DFT results

Crystal, Space group, System, Method, Result
orthorhombic Nb3MoRu4, Pmmm, at 5 GPa, DFT (PBEsol), density of states within about 0.2 eV of the Fermi energy 1.234 states/eV per atom
orthorhombic Ca3MgF8, Cmmm, -3% biaxial strain in the (010) plane, DFT (PBE), strain energy per atom 15.94 meV atom⁻¹; average in-plane stress (tensile positive) -6.288 GPa
orthorhombic CsPbF2I, Pmmm, -, RPBE, formation energy from the elements -2.00 eV per atom
hexagonal DyTbNi2Sb2, P63/mmc, -, DFT (PBE), lattice constant a 4.315 Å; unit-cell parameter c 15.71 Å